Compound; Symmetry; System; Theory; Remark; Elastic strain energy [meV per atom]
Cu4Sn; I4/m, No. 87; +1.6% biaxial strain in the (001) plane; AM05; doubtful; 1.703